Relaxed structures from a DFT study of In substituting for Cu at the Σ5 (310)[001] symmetric tilt grain boundary in θ-CuAl2

They can include metastable forms and reference structures, such as a clean host or a free molecule. Learned potentials proposed many of the starting structures, and made any amorphous part.

A periodic cell (Al64Cu31In), relaxed in r2SCAN:
96
Lattice="12.0028 0 0 0 12.0028 0 0 0 9.5995" pbc="T T T"
Al 8.027 0.984 0.003
Al 0.988 3.976 0.002
Al 11.02 8.026 0.003
Al 3.98 11.018 0.002
Cu 6.004 -0.001 1.197
Cu 3.019 3.016 1.198
Cu 8.988 3.018 1.199
Cu 0.003 6.001 1.198
Cu 6.004 6 1.197
Cu 3.018 8.987 1.197
Cu 8.987 8.986 1.197
In 0 12 1.198
Al 3.979 0.983 2.392
Al 6.948 2.05 2.404
Al 5.061 3.966 2.398
Al 11.021 3.977 2.394
Al 2.053 5.059 2.405
Al 8.038 5.06 2.398
Al 3.968 6.942 2.396
Al 9.955 6.943 2.402
Al 0.989 8.024 2.393
Al 6.946 8.036 2.396
Al 5.06 9.952 2.404
Al 8.029 11.019 2.393
Al 9.79 0.999 2.512
Al 1.003 2.214 2.508
Al 11.004 9.786 2.51
Al 2.218 11.004 2.511
Cu 6.003 0 3.598
Cu 3.047 3.018 3.611
Cu 8.985 3.044 3.612
Cu 0.001 6.002 3.598
Cu 6.003 6.002 3.598
Cu 3.023 8.957 3.611
Cu 8.96 8.982 3.61
Cu 0.002 0 3.651
Al 2.071 0.953 4.81
Al 8.033 0.969 4.814
Al 5.064 2.049 4.8
Al 11.05 2.07 4.811
Al 0.971 3.97 4.813
Al 6.949 3.964 4.8
Al 3.968 5.055 4.799
Al 9.959 5.06 4.799
Al 2.049 6.942 4.799
Al 8.039 6.945 4.8
Al 5.06 8.039 4.8
Al 11.035 8.031 4.814
Al 0.957 9.931 4.808
Al 6.944 9.954 4.798
Al 3.975 11.033 4.814
Al 9.935 11.048 4.808
Cu 6.005 -0.001 5.997
Cu 3.013 3.01 5.997
Cu 8.994 3.011 5.998
Cu 0.003 6.001 5.998
Cu 6.003 6 5.997
Cu 3.013 8.992 5.996
Cu 8.993 8.992 5.997
Cu 0.002 12.001 5.997
Al 3.974 0.967 7.181
Al 9.935 0.954 7.187
Al 6.946 2.046 7.196
Al 0.958 2.07 7.186
Al 5.059 3.963 7.194
Al 11.035 3.971 7.182
Al 2.05 5.06 7.196
Al 8.041 5.057 7.196
Al 3.966 6.944 7.194
Al 9.957 6.941 7.195
Al 0.973 8.031 7.181
Al 6.949 8.037 7.194
Al 11.049 9.933 7.187
Al 5.061 9.955 7.196
Al 2.073 11.049 7.186
Al 8.034 11.034 7.181
Cu 0.003 0.001 8.344
Cu 6.003 0 8.396
Cu 3.023 3.044 8.384
Cu 8.961 3.019 8.385
Cu 0.002 6.001 8.397
Cu 6.003 6.001 8.396
Cu 3.048 8.981 8.383
Cu 8.985 8.957 8.383
Al 2.216 1 9.487
Al 11.006 2.216 9.487
Al 1.002 9.785 9.482
Al 9.789 11.003 9.484
Al 5.061 2.05 9.591
Al 6.946 3.966 9.598
Al 3.97 5.058 9.597
Al 9.955 5.059 9.591
Al 2.052 6.944 9.591
Al 8.036 6.943 9.597
Al 5.061 8.036 9.598
Al 6.946 9.951 9.59

A periodic cell (Al112Cu55In), relaxed in r2SCAN with the first 28 atoms held:
168
Lattice="9.5995 0 0 -2.3999 9.4891 0 0 0 26.7024" pbc="T T T"
Cu 1.197 1.057 0
Cu 3.603 1.057 0
Cu 5.996 1.057 0
Cu 8.403 1.057 0
Al 0 3.394 0
Al 4.8 3.394 0
Al 2.4 5.23 0
Al 7.2 5.23 0
Al 0 6.384 0
Al 4.8 6.384 0
Al 2.4 8.301 0
Al 7.2 8.301 0
Al 0 8.804 1.514
Al 4.8 8.804 1.514
Al 2.4 2.554 1.641
Al 7.2 2.554 1.641
Cu -1.173 4.744 1.987
Cu 1.174 4.744 1.987
Cu 3.627 4.744 1.987
Cu 5.973 4.744 1.987
Cu -1.173 4.744 24.716
Cu 1.174 4.744 24.716
Cu 3.627 4.744 24.716
Cu 5.973 4.744 24.716
Al 2.4 2.554 25.062
Al 7.2 2.554 25.062
Al 0 8.804 25.188
Al 4.8 8.804 25.188
Al -0.006 0.733 2.236
Al 4.795 0.739 2.237
Al 2.389 6.949 2.266
Al 7.185 6.949 2.267
Al -0.024 3.114 3.508
Al 4.78 3.117 3.515
Al -0.016 6.314 3.597
Al 4.786 6.312 3.605
Cu -1.219 8.567 3.776
Cu 1.173 8.578 3.768
Cu 3.582 8.569 3.777
Cu 5.973 8.574 3.775
Al 2.376 1.312 4.072
Al 7.174 1.313 4.068
Al 2.383 4.495 4.207
Al 7.18 4.497 4.207
Al 2.351 6.947 5.337
Al 7.142 6.944 5.35
Al -0.032 0.604 5.447
Al 4.771 0.603 5.445
Cu 1.164 2.836 5.712
Cu 3.564 2.833 5.735
Cu 5.963 2.837 5.727
Cu 8.356 2.829 5.722
Al -0.073 5.073 5.968
Al 4.742 5.083 5.978
Al -0.058 8.32 6.016
Al 4.747 8.303 6.029
Al 2.358 1.207 7.292
Al 7.155 1.199 7.287
Al 2.335 4.433 7.313
Al 7.133 4.418 7.331
Cu 1.101 6.684 7.513
Cu -1.292 6.685 7.575
Cu 3.521 6.662 7.582
Cu 5.922 6.678 7.582
Al -0.052 2.52 7.937
Al 2.333 8.908 7.859
Al 7.126 8.912 7.862
Al 4.756 2.544 7.97
Al -0.152 4.982 8.995
Al 4.765 5.001 9.057
Al -0.094 8.196 9.218
Al 4.723 8.195 9.213
Cu 5.973 0.917 9.541
Cu 1.153 0.919 9.561
Cu 3.551 0.913 9.571
Cu 8.356 0.932 9.562
Al 2.317 3.135 9.635
Al 7.143 3.203 9.73
Al 2.206 6.505 9.687
Al 7.126 6.384 9.815
Al 4.806 2.449 11.062
Al -0.064 2.538 11.111
Cu 1.04 4.781 11.075
Al 2.419 8.762 11.127
Al 7.243 8.778 11.121
Cu 5.952 4.755 11.392
Cu 8.297 4.753 11.389
In 3.4 4.872 11.641
Al -0.003 6.987 11.684
Al 5.009 7.134 11.663
Al 7.236 0.707 11.856
Al 2.415 0.75 11.873
Al 0.18 4.5 13.299
Al 4.825 1.144 13.419
Al 0.091 1.18 13.385
Al 7.529 3.079 13.422
Al 7.192 6.084 13.387
Cu -1.174 8.424 13.368
Cu 1.222 8.461 13.362
Cu 3.653 8.46 13.373
Cu 6.056 8.458 13.407
Al 4.991 3.796 13.467
Al 2.386 2.986 13.839
Al 2.409 6.329 13.835
Al 7.256 0.678 14.917
Al 2.42 0.541 14.98
Al -0.042 6.948 15.046
Al 4.89 6.941 15.051
Cu -1.188 4.719 15.326
Cu 1.253 4.728 15.418
Cu 3.647 4.721 15.361
Cu 6.065 4.739 15.376
Al 0.011 2.526 15.644
Al 2.446 8.737 15.644
Al 7.208 8.741 15.651
Al 4.814 2.507 15.768
Al 7.23 6.347 16.906
Al 2.437 6.355 16.91
Al 2.414 3.15 17.012
Al 7.236 3.177 17.005
Cu 1.214 0.901 17.198
Cu 3.614 0.879 17.21
Cu 6.032 0.901 17.187
Cu 8.417 0.915 17.189
Al 0.013 8.157 17.482
Al 4.825 8.166 17.474
Al 0.016 4.978 17.601
Al 4.834 4.972 17.607
Al 0.018 2.542 18.76
Al 4.823 2.53 18.77
Al 2.424 8.863 18.861
Al 7.212 8.866 18.854
Cu -1.181 6.634 19.119
Cu 1.218 6.636 19.118
Cu 3.621 6.634 19.113
Cu 6.018 6.637 19.12
Al 2.413 1.175 19.45
Al 7.222 1.182 19.444
Al 2.417 4.396 19.38
Al 7.22 4.397 19.384
Al 0.016 5.059 20.725
Al 4.816 5.06 20.724
Al 0.016 8.266 20.674
Al 4.816 8.271 20.671
Cu 1.217 2.817 20.991
Cu 3.615 2.818 20.987
Cu 6.019 2.818 20.993
Cu 8.416 2.82 20.989
Al 0.015 0.586 21.258
Al 4.818 0.586 21.258
Al 2.414 6.924 21.345
Al 7.211 6.926 21.346
Al 2.412 4.488 22.496
Al 7.212 4.488 22.497
Al 2.414 1.294 22.638
Al 7.214 1.295 22.639
Cu -1.184 8.556 22.924
Cu 1.208 8.554 22.929
Cu 3.616 8.556 22.923
Cu 6.007 8.554 22.929
Al 0.008 6.301 23.094
Al 4.808 6.3 23.092
Al 0.01 3.112 23.199
Al 4.81 3.111 23.199
Al 2.408 6.942 24.437
Al 7.208 6.942 24.437
Al 0.005 0.723 24.463
Al 4.806 0.722 24.463

A periodic cell (Al112Cu55In), relaxed in r2SCAN with the first 28 atoms held:
168
Lattice="9.5995 0 0 -2.3999 9.4891 0 0 0 26.7024" pbc="T T T"
Cu 1.197 1.057 0
Cu 3.603 1.057 0
Cu 5.996 1.057 0
Cu 8.403 1.057 0
Al 0 3.394 0
Al 4.8 3.394 0
Al 2.4 5.23 0
Al 7.2 5.23 0
Al 0 6.384 0
Al 4.8 6.384 0
Al 2.4 8.301 0
Al 7.2 8.301 0
Al 0 8.804 1.514
Al 4.8 8.804 1.514
Al 2.4 2.554 1.641
Al 7.2 2.554 1.641
Cu -1.173 4.744 1.987
Cu 1.174 4.744 1.987
Cu 3.627 4.744 1.987
Cu 5.973 4.744 1.987
Cu -1.173 4.744 24.716
Cu 1.174 4.744 24.716
Cu 3.627 4.744 24.716
Cu 5.973 4.744 24.716
Al 2.4 2.554 25.062
Al 7.2 2.554 25.062
Al 0 8.804 25.188
Al 4.8 8.804 25.188
Al 0.001 0.727 2.239
Al 4.8 0.728 2.239
Al 2.399 6.945 2.269
Al 7.198 6.945 2.269
Al -0.004 3.113 3.505
Al 4.797 3.114 3.507
Al -0.002 6.304 3.61
Al 4.797 6.303 3.609
Cu -1.198 8.559 3.779
Cu 1.194 8.562 3.78
Cu 3.602 8.56 3.778
Cu 5.993 8.56 3.781
Al 2.402 1.302 4.067
Al 7.2 1.302 4.066
Al 2.399 4.495 4.206
Al 7.198 4.494 4.207
Al -0.003 0.594 5.446
Al 4.796 0.592 5.447
Al 2.386 6.933 5.361
Al 7.189 6.931 5.362
Cu 1.196 2.83 5.71
Cu 3.594 2.825 5.718
Cu 5.996 2.827 5.714
Cu 8.393 2.825 5.715
Al -0.017 5.07 5.984
Al 4.785 5.067 5.983
Al -0.015 8.279 6.034
Al 4.788 8.278 6.035
Al 2.395 1.194 7.263
Al 7.189 1.194 7.266
Al 2.384 4.407 7.319
Al 7.182 4.403 7.325
Cu -1.224 6.648 7.601
Cu 1.172 6.646 7.591
Cu 3.574 6.647 7.589
Cu 5.976 6.64 7.588
Al 4.791 2.545 7.944
Al -0.012 2.557 7.937
Al 2.377 8.882 7.852
Al 7.192 8.884 7.85
Al -0.054 4.978 9.115
Al 4.753 4.976 9.107
Al -0.011 8.177 9.236
Al 4.787 8.203 9.184
Cu 3.584 0.917 9.532
Cu 5.975 0.914 9.52
Cu 8.376 0.924 9.521
Cu 1.204 0.95 9.502
Al 2.365 3.177 9.692
Al 7.154 3.181 9.704
Al 2.326 6.324 9.79
Al 7.153 6.365 9.817
Al -0.038 2.527 11.021
Al 7.288 8.793 10.957
Al 4.767 2.514 11.095
Al 2.363 8.739 11.075
Cu 5.97 4.744 11.331
Cu 8.33 4.719 11.348
Cu 3.494 4.647 11.352
Cu 1.158 4.726 11.357
Al 4.509 6.854 11.477
Al -0.046 6.927 11.676
Al 2.408 0.69 11.808
Al 7.13 0.821 11.765
In 5.955 8.251 13.349
Al 4.769 1.144 13.355
Al 0.096 1.28 13.355
Al 2.454 3.093 13.361
Al 7.063 3.07 13.371
Al -0.042 4.111 13.354
Al 4.76 4.471 13.354
Al 7.308 5.863 13.351
Al 2.29 6.05 13.351
Cu 1.159 8.393 13.353
Cu 3.504 8.387 13.354
Cu -1.188 8.457 13.354
Al 2.405 0.687 14.9
Al 7.128 0.805 14.947
Al -0.051 6.925 15.03
Al 4.505 6.857 15.231
Cu 1.155 4.728 15.35
Cu 3.491 4.649 15.355
Cu 5.966 4.747 15.377
Cu 8.326 4.719 15.358
Al 4.766 2.515 15.611
Al 2.359 8.741 15.634
Al -0.042 2.528 15.685
Al 7.28 8.796 15.748
Al 2.322 6.323 16.916
Al 7.151 6.365 16.89
Al 2.36 3.177 17.014
Al 7.148 3.18 17.004
Cu 3.581 0.918 17.176
Cu 5.972 0.914 17.186
Cu 8.373 0.925 17.188
Cu 1.2 0.95 17.202
Al -0.009 8.179 17.469
Al 4.79 8.207 17.523
Al -0.057 4.978 17.592
Al 4.751 4.977 17.601
Al 4.789 2.546 18.76
Al -0.014 2.558 18.768
Al 2.372 8.881 18.855
Al 7.188 8.885 18.857
Cu -1.225 6.65 19.104
Cu 1.17 6.645 19.115
Cu 3.573 6.649 19.116
Cu 5.976 6.64 19.118
Al 2.392 1.194 19.443
Al 7.184 1.194 19.441
Al 2.383 4.408 19.385
Al 7.183 4.404 19.38
Al -0.02 5.069 20.721
Al 4.781 5.068 20.722
Al -0.013 8.28 20.669
Al 4.788 8.278 20.669
Cu 1.194 2.831 20.993
Cu 3.592 2.825 20.986
Cu 5.994 2.828 20.989
Cu 8.391 2.824 20.989
Al -0.001 0.595 21.258
Al 4.796 0.594 21.256
Al 2.384 6.931 21.345
Al 7.187 6.931 21.343
Al 2.398 4.495 22.496
Al 7.198 4.494 22.495
Al 2.396 1.301 22.636
Al 7.195 1.3 22.637
Cu -1.198 8.559 22.923
Cu 1.194 8.562 22.925
Cu 3.602 8.559 22.923
Cu 5.994 8.56 22.925
Al 0.001 6.304 23.091
Al 4.799 6.303 23.093
Al -0.003 3.114 23.199
Al 4.797 3.116 23.196
Al 2.398 6.944 24.435
Al 7.198 6.944 24.435
Al 0.002 0.725 24.462
Al 4.802 0.725 24.463

A periodic cell (Al112Cu55In), relaxed in r2SCAN with the first 28 atoms held:
168
Lattice="9.5995 0 0 -2.3999 9.4891 0 0 0 26.7024" pbc="T T T"
Cu 1.197 1.057 0
Cu 3.603 1.057 0
Cu 5.996 1.057 0
Cu 8.403 1.057 0
Al 0 3.394 0
Al 4.8 3.394 0
Al 2.4 5.23 0
Al 7.2 5.23 0
Al 0 6.384 0
Al 4.8 6.384 0
Al 2.4 8.301 0
Al 7.2 8.301 0
Al 0 8.804 1.514
Al 4.8 8.804 1.514
Al 2.4 2.554 1.641
Al 7.2 2.554 1.641
Cu -1.173 4.744 1.987
Cu 1.174 4.744 1.987
Cu 3.627 4.744 1.987
Cu 5.973 4.744 1.987
Cu -1.173 4.744 24.716
Cu 1.174 4.744 24.716
Cu 3.627 4.744 24.716
Cu 5.973 4.744 24.716
Al 2.4 2.554 25.062
Al 7.2 2.554 25.062
Al 0 8.804 25.188
Al 4.8 8.804 25.188
Al -0.001 0.732 2.239
Al 4.801 0.735 2.238
Al 7.202 6.947 2.269
Al 2.403 6.951 2.268
Al -0.008 3.113 3.504
Al 4.805 3.117 3.512
Al -0.004 6.316 3.595
Al 4.802 6.313 3.601
Cu -1.195 8.568 3.778
Cu 1.197 8.575 3.781
Cu 3.605 8.571 3.78
Cu 5.998 8.567 3.775
Al 2.407 1.311 4.069
Al 7.206 1.309 4.07
Al 2.4 4.498 4.192
Al 7.2 4.497 4.205
Al 2.392 6.954 5.348
Al 0 0.599 5.445
Al 7.194 6.943 5.363
Al 4.803 0.599 5.462
Cu 1.197 2.829 5.701
Cu 3.607 2.833 5.726
Cu 6.003 2.832 5.726
Cu 8.396 2.834 5.728
Al -0.036 5.096 5.962
Al 4.825 5.092 5.97
Al -0.009 8.308 6.033
Al 4.809 8.293 6.027
Al 2.392 4.548 7.111
Al 2.404 1.206 7.291
Al 7.188 1.184 7.275
Al 7.187 4.426 7.32
Cu -1.209 6.663 7.602
Cu 1.184 6.705 7.576
Cu 3.605 6.682 7.574
Cu 5.993 6.654 7.594
Al -0.021 2.537 7.938
Al 2.392 8.904 7.894
Al 7.182 8.885 7.86
Al 4.808 2.568 7.979
Al -0.024 5.003 9.097
Al 4.782 5.025 9.172
Al -0.012 8.174 9.243
Al 4.787 8.139 9.269
Al 2.303 3.317 9.366
Cu 1.176 0.905 9.534
Cu 5.999 0.884 9.54
Cu 8.371 0.9 9.535
Cu 3.586 1.014 9.621
Al 7.21 3.231 9.657
Al 2.415 6.345 9.771
Al 7.181 6.33 9.819
Al -0.138 2.524 11.016
Al 5.131 2.492 11.142
Al 2.455 8.689 11.097
Al 7.046 8.678 11.078
Cu 1.238 4.816 11.254
Cu 5.986 4.748 11.364
Cu 8.357 4.707 11.404
Al 2.336 0.079 11.657
Al -0.029 6.847 11.686
Al 4.695 6.834 11.72
Al 7.167 0.682 11.887
In 2.581 2.763 11.947
Al 4.557 4.41 13.237
Al 0.126 4.032 13.325
Al 7.137 6.053 13.332
Al 0.055 1.127 13.354
Al 4.69 1.087 13.419
Al 7.078 3.146 13.361
Al 2.298 6.042 13.38
Cu -1.284 8.303 13.373
Cu 1.176 8.31 13.387
Cu 3.56 8.377 13.371
Cu 5.94 8.414 13.353
Al 2.39 2.774 14.55
Al 7.166 0.689 14.861
Al 2.354 0.231 15.035
Al -0.068 6.86 15.05
Al 4.788 6.928 15.03
Cu 5.976 4.717 15.271
Cu 8.327 4.684 15.273
Cu 1.158 4.738 15.42
Cu 3.551 4.765 15.418
Al 7.079 8.695 15.642
Al -0.098 2.507 15.684
Al 4.848 2.536 15.653
Al 2.429 8.681 15.65
Al 2.361 6.348 16.94
Al 7.16 6.309 16.873
Al 7.158 3.197 16.99
Cu 1.167 0.895 17.186
Cu 3.571 0.91 17.185
Cu 5.972 0.91 17.156
Cu 8.357 0.904 17.167
Al 2.359 3.209 17.184
Al -0.023 8.155 17.474
Al 4.767 8.168 17.481
Al -0.058 4.967 17.602
Al 4.783 4.984 17.592
Al -0.031 2.523 18.769
Al 4.789 2.537 18.756
Al 2.373 8.873 18.844
Al 7.16 8.864 18.842
Cu -1.232 6.637 19.095
Cu 1.164 6.647 19.133
Cu 3.577 6.65 19.129
Cu 5.973 6.631 19.105
Al 2.38 1.176 19.446
Al 7.173 1.18 19.427
Al 7.177 4.392 19.369
Al 2.378 4.453 19.479
Al -0.042 5.064 20.73
Al 4.796 5.066 20.728
Al -0.02 8.271 20.674
Al 4.787 8.278 20.665
Cu 1.186 2.817 20.998
Cu 3.59 2.816 20.99
Cu 5.989 2.82 20.987
Cu 8.383 2.816 20.983
Al -0.006 0.582 21.248
Al 4.793 0.586 21.254
Al 7.179 6.923 21.339
Al 2.382 6.928 21.354
Al 2.396 4.484 22.505
Al 7.196 4.487 22.498
Al 2.391 1.293 22.637
Al 7.194 1.295 22.636
Cu -1.201 8.553 22.922
Cu 1.193 8.559 22.931
Cu 3.6 8.557 22.922
Cu 5.991 8.556 22.924
Al -0.002 6.303 23.095
Al 4.802 6.302 23.096
Al -0.009 3.111 23.2
Al 4.796 3.112 23.199
Al 2.399 6.943 24.436
Al 7.197 6.943 24.436
Al 0 0.722 24.462
Al 4.801 0.724 24.464

A slab (Al112Cu55In), relaxed in r2SCAN with the first 28 atoms held:
168
Lattice="9.5995 0 0 -2.3999 9.4891 0 0 0 38.23" pbc="T T F"
Cu -1.171 4.779 16.171
Cu 1.175 4.779 16.171
Cu 3.628 4.779 16.171
Cu 5.974 4.779 16.171
Al 2.402 2.585 16.505
Al 7.201 2.585 16.505
Al 0.002 8.845 16.641
Al 4.801 8.845 16.641
Al 0.002 6.408 18.136
Al 4.801 6.408 18.136
Cu 1.198 1.093 18.152
Cu 3.605 1.093 18.152
Cu 5.998 1.093 18.152
Cu 8.405 1.093 18.152
Al 0.002 3.423 18.158
Al 4.801 3.423 18.158
Al 2.402 5.254 18.166
Al 7.201 5.254 18.166
Al 2.402 8.339 18.163
Al 7.201 8.339 18.163
Al 0.002 8.835 19.67
Al 4.801 8.835 19.67
Al 2.402 2.576 19.808
Al 7.201 2.576 19.808
Cu -1.171 4.767 20.154
Cu 1.176 4.767 20.154
Cu 3.628 4.767 20.154
Cu 5.975 4.767 20.154
In 3.53 4.716 5.809
Al 2.435 0.097 6.515
Al 7.217 0.221 6.53
Al 0.015 6.897 6.6
Al 5.028 7.029 6.641
Cu 1.18 4.73 6.756
Cu 5.968 4.742 6.796
Cu 8.399 4.734 6.79
Al 0 2.608 7.184
Al 4.841 2.595 7.223
Al 2.446 8.73 7.163
Al 7.222 8.777 7.153
Al 2.405 6.304 8.295
Al 7.225 6.325 8.296
Al 2.406 3.234 8.356
Al 7.21 3.223 8.381
Cu 1.215 0.976 8.626
Cu 3.6 0.987 8.608
Cu 8.411 0.987 8.648
Cu 6.015 0.975 8.653
Al 0.031 5.049 9.01
Al 4.773 5.064 8.969
Al 0.009 8.249 8.981
Al 4.805 8.282 9.02
Al 0.005 2.609 10.176
Al 4.799 2.619 10.164
Al 2.396 8.933 10.284
Al 7.216 8.928 10.288
Cu -1.196 6.688 10.543
Cu 3.605 6.69 10.536
Cu 6.009 6.684 10.531
Cu 1.205 6.701 10.555
Al 7.207 4.45 10.781
Al 2.405 4.455 10.764
Al 2.41 1.232 10.876
Al 7.207 1.23 10.893
Al 4.8 5.129 12.148
Al 0.003 8.327 12.114
Al 4.806 8.318 12.114
Al 0.001 5.127 12.152
Cu 1.204 2.885 12.406
Cu 3.598 2.891 12.399
Cu 5.999 2.888 12.402
Cu 8.403 2.883 12.411
Al 0.002 0.635 12.691
Al 4.8 0.638 12.688
Al 2.405 6.975 12.777
Al 7.207 6.979 12.778
Al 2.397 4.545 13.942
Al 7.199 4.541 13.941
Al 7.199 1.349 14.063
Al 2.403 1.35 14.059
Cu -1.194 8.602 14.368
Cu 1.199 8.604 14.37
Cu 3.603 8.604 14.366
Cu 5.997 8.6 14.37
Al 0.003 6.341 14.544
Al 4.797 6.34 14.537
Al 0.003 3.155 14.632
Al 4.797 3.16 14.625
Al -0.002 0.769 15.91
Al 4.799 0.772 15.909
Al 2.4 6.985 15.892
Al 7.198 6.985 15.893
Al 0.001 0.748 20.406
Al 4.801 0.748 20.408
Al 2.402 6.971 20.433
Al 7.202 6.97 20.433
Al 0.005 3.137 21.675
Al 4.804 3.138 21.677
Al 0.003 6.319 21.792
Al 4.801 6.319 21.791
Cu -1.193 8.579 21.953
Cu 1.2 8.579 21.956
Cu 3.607 8.579 21.954
Cu 6 8.579 21.955
Al 2.405 1.327 22.242
Al 7.202 1.326 22.242
Al 2.401 4.529 22.38
Al 7.201 4.529 22.381
Al 0.006 0.615 23.628
Al 4.806 0.616 23.628
Al 2.409 6.953 23.565
Al 7.209 6.953 23.565
Cu 1.207 2.857 23.893
Cu 3.604 2.861 23.892
Cu 6.007 2.858 23.893
Cu 8.404 2.861 23.891
Al 0.007 5.105 24.183
Al 4.807 5.106 24.183
Al 0.004 8.295 24.216
Al 4.804 8.296 24.216
Al 2.41 1.217 25.432
Al 7.211 1.217 25.431
Al 2.408 4.423 25.535
Al 7.207 4.423 25.535
Cu -1.188 6.672 25.812
Cu 1.21 6.672 25.808
Cu 3.611 6.672 25.812
Cu 6.009 6.673 25.808
Al 2.411 8.912 26.047
Al 7.211 8.912 26.048
Al 0.009 2.6 26.122
Al 4.809 2.6 26.122
Al 0.012 5.01 27.338
Al 4.812 5.01 27.338
Al 0.014 8.227 27.449
Al 4.815 8.227 27.45
Cu 1.217 0.975 27.67
Cu 3.609 0.974 27.668
Cu 6.016 0.974 27.669
Cu 8.408 0.975 27.668
Al 2.409 3.208 27.943
Al 7.209 3.208 27.942
Al 2.408 6.373 28.046
Al 7.208 6.374 28.046
Al 0.009 2.523 29.245
Al 4.809 2.523 29.244
Al 2.415 8.834 29.189
Al 7.215 8.834 29.189
Cu -1.185 4.745 29.587
Cu 1.205 4.745 29.587
Cu 3.615 4.745 29.588
Cu 6.005 4.745 29.586
Al 2.412 0.627 29.93
Al 7.212 0.628 29.929
Al 0.008 6.979 29.863
Al 4.809 6.98 29.863
Al 2.409 6.386 31.026
Al 7.208 6.384 31.028
Al 2.415 3.047 31.087
Al 7.213 3.047 31.087
Cu -1.2 8.517 31.419
Cu 1.22 8.517 31.418
Cu 3.6 8.518 31.419
Cu 6.02 8.517 31.418
Al 0.01 1.195 31.631
Al 4.806 1.196 31.629
Al 0.015 3.909 31.702
Al 4.816 3.911 31.703

A slab (Al112Cu55In), relaxed in r2SCAN with the first 28 atoms held:
168
Lattice="9.5995 0 0 -2.3999 9.4891 0 0 0 38.23" pbc="T T F"
Cu -1.171 4.779 16.171
Cu 1.175 4.779 16.171
Cu 3.628 4.779 16.171
Cu 5.974 4.779 16.171
Al 2.402 2.585 16.505
Al 7.201 2.585 16.505
Al 0.002 8.845 16.641
Al 4.801 8.845 16.641
Al 0.002 6.408 18.136
Al 4.801 6.408 18.136
Cu 1.198 1.093 18.152
Cu 3.605 1.093 18.152
Cu 5.998 1.093 18.152
Cu 8.405 1.093 18.152
Al 0.002 3.423 18.158
Al 4.801 3.423 18.158
Al 2.402 5.254 18.166
Al 7.201 5.254 18.166
Al 2.402 8.339 18.163
Al 7.201 8.339 18.163
Al 0.002 8.835 19.67
Al 4.801 8.835 19.67
Al 2.402 2.576 19.808
Al 7.201 2.576 19.808
Cu -1.171 4.767 20.154
Cu 1.176 4.767 20.154
Cu 3.628 4.767 20.154
Cu 5.975 4.767 20.154
Al 2.419 0.094 6.523
Al 7.205 0.119 6.532
Al 0.012 6.898 6.607
Al 4.814 6.894 6.646
Cu 1.185 4.737 6.834
Cu 8.389 4.747 6.777
Cu 5.923 4.76 6.806
Al 7.204 8.757 7.15
Al 0.013 2.622 7.197
Al 4.781 2.68 7.244
Al 2.421 8.693 7.162
Al 7.193 3.219 8.34
Al 2.409 6.266 8.319
Al 7.196 6.331 8.293
Al 2.402 3.244 8.365
Cu 1.209 0.961 8.631
Cu 3.599 0.978 8.601
Cu 6.009 0.957 8.625
Cu 8.402 0.995 8.632
Al -0.009 5.06 9.037
Al 4.774 5.064 8.979
Al 0.003 8.235 8.979
Al 4.819 8.259 9.006
Al 0.015 2.607 10.167
Al 4.809 2.595 10.156
Al 2.405 8.917 10.271
Al 7.207 8.927 10.282
Cu 6.009 6.688 10.549
Cu -1.201 6.696 10.564
Cu 1.205 6.697 10.562
Cu 3.605 6.686 10.555
Al 7.215 4.445 10.754
Al 2.399 4.456 10.779
Al 2.407 1.227 10.869
Al 7.216 1.216 10.876
Al 4.809 5.118 12.136
Al 0.007 8.324 12.118
Al 4.809 8.315 12.118
Al 0 5.124 12.154
Cu 1.207 2.879 12.409
Cu 3.606 2.878 12.393
Cu 6.01 2.877 12.387
Cu 8.407 2.878 12.406
Al 0.007 0.634 12.695
Al 4.806 0.629 12.679
Al 2.405 6.973 12.784
Al 7.208 6.974 12.785
Al 2.4 4.532 13.942
Al 7.2 4.531 13.943
Al 2.41 1.349 14.065
Al 7.203 1.348 14.068
Cu -1.192 8.6 14.371
Cu 1.202 8.601 14.37
Cu 3.607 8.6 14.369
Cu 6.001 8.596 14.372
Al 0.002 6.338 14.544
Al 4.802 6.335 14.533
Al 0.004 3.151 14.632
Al 4.805 3.155 14.621
Al -0.002 0.767 15.911
Al 4.8 0.772 15.907
Al 2.402 6.984 15.896
Al 7.2 6.982 15.897
Al 0.001 0.749 20.407
Al 4.8 0.749 20.406
Al 2.401 6.973 20.435
Al 7.202 6.972 20.436
Al 0.004 3.14 21.679
Al 4.802 3.139 21.678
Al 0.002 6.323 21.792
Al 4.801 6.32 21.794
Cu -1.194 8.582 21.954
Cu 1.199 8.583 21.956
Cu 3.605 8.582 21.955
Cu 5.998 8.581 21.956
Al 2.4 1.33 22.247
Al 7.202 1.329 22.245
Al 2.4 4.532 22.38
Al 7.199 4.531 22.379
Al 0.002 0.619 23.627
Al 4.803 0.62 23.63
Al 2.406 6.954 23.566
Al 7.205 6.952 23.563
Cu 1.203 2.865 23.898
Cu 3.601 2.868 23.896
Cu 6.005 2.864 23.893
Cu 8.4 2.866 23.894
Al 0.001 5.107 24.185
Al 4.803 5.107 24.189
Al 0.002 8.291 24.214
Al 4.801 8.29 24.215
Al 2.407 1.214 25.417
Al 7.206 1.214 25.419
Al 2.403 4.426 25.539
Al 7.203 4.42 25.552
Cu -1.196 6.67 25.812
Cu 1.203 6.669 25.813
Cu 3.606 6.671 25.818
Cu 6.006 6.672 25.811
Al 2.411 8.914 26.044
Al 7.202 8.911 26.045
Al 0.002 2.617 26.126
Al 4.808 2.613 26.12
Al -0.002 5.017 27.363
Al 4.816 5.016 27.358
Al 0.005 8.226 27.439
Al 4.812 8.239 27.438
Cu 1.207 0.976 27.639
Cu 3.609 0.976 27.644
Cu 6.018 0.993 27.666
Cu 8.399 0.992 27.659
Al 2.402 3.209 27.946
Al 7.206 3.228 27.985
Al 2.401 6.376 28.039
Al 7.202 6.363 28.06
Al 0.008 2.523 29.248
Al 4.801 2.535 29.244
Al 2.432 8.85 29.177
Al 7.19 8.838 29.178
Cu -1.185 4.751 29.65
Cu 1.203 4.753 29.627
Cu 3.604 4.757 29.615
Cu 5.993 4.756 29.64
Al 2.391 0.534 29.84
Al 4.831 7.014 29.838
Al 7.229 0.715 29.938
Al -0.019 7.004 29.853
Al 2.416 2.882 30.913
Al 2.413 6.532 30.921
Al 7.198 6.401 31.062
Al 7.2 3.084 31.176
Cu -1.203 8.518 31.431
Cu 6.018 8.535 31.412
Cu 1.216 8.594 31.417
Cu 3.621 8.593 31.397
Al 0.006 1.182 31.63
Al 4.854 1.233 31.643
Al 0.045 3.875 31.764
Al 4.77 3.922 31.761
In 2.395 4.775 33.144
